First-principles data

[r2SCAN meta-GGA] monoclinic Ge₇C (Cm), at the lattice parameters of Si₇C: min. optical phonon freq. at Γ (imag. as negative) = 33.73 cm^-1
[HSE06 hybrid DFT] orthorhombic CrB₄ (Immm), biaxial ε_∥ = -0.8%, (001) plane (remark: without LO-TO splitting): highest optical phonon frequency at Γ = 1010 cm^-1
[GW (G₀W₀@HSE06)] B4P3N (Imm2), +2% biaxial strain in the (010) plane: calculated E_g (direct) = 1.496 eV
[GW (G₀W₀@PBE)] Li2TlAsI6 (R-3), +1% uniaxial strain along [0001]: calculated E_g = 2.9 eV
[r2SCAN meta-GGA] trigonal HgCd₃S₂Te₂ (P3m1): E_form = -0.5 eV per atom
[r2SCAN meta-GGA] AgGaC4P2N2 (Cmm2) (remark: without LO-TO splitting): highest optical phonon frequency at Γ = 2285 cm^-1
[HSE06 hybrid DFT] tetragonal InZrHf (P4/nmm): V/N = 23 Å³/atom
[PET-OMat-S (machine-learned potential)] tetragonal Pt₂Ti₂Ca (I4/mmm): E_form = -0.8 eV per atom
[vdW-DF-C09] rhombohedral MnSrF₆ (R3̄m) (remark: doubtful: it includes the strain energy of another functional's geometry): E_form = -3.2 eV per atom
[DFT (PBEsol)] orthorhombic Sn₂GeSi (Fmm2): polycrystalline transverse sound velocity = 2.164 km s⁻¹, Debye temperature from elastic constants = 233.8 K
[DFT (PBEsol)] monoclinic CuAg₃La₂ (Cm): compression modulus = 70 GPa
[MS-PBEl] tetragonal Al₂Hg₂Sr (I4/mmm): E_form = -0.4 eV per atom
[r2SCAN+SOC] cubic Fe₂MnSi (Fm3̄m): density of electronic states g(E) within roughly 0.2 eV on either side of the Fermi level = 0.903 states/eV per atom, max. atomic spin moment m_s = 2.859 μ_B, maximum absolute site-resolved orbital moment m_orb = 0.020 μ_B
[r2SCAN+rVV10] Pd2AuAl3 (P4/mmm), on the lattice of Pd2NiAl3: calculated E_g = 0.0 eV
[DFT (PBEsol)] cubic In₆Zr (Fm3̄m): min. optical phonon freq. at Γ (imag. as negative) = 15.52 cm^-1, electron mean free path λ (300 K) = 4.164 nm
[HSE06 hybrid DFT] monoclinic CsO₂F₂ (C2/m) (remark: doubtful: it relaxed to a cell whose proportions differ from the given one's by over 8%): min. optical phonon freq. at Γ (imag. as negative) = -93.43 cm^-1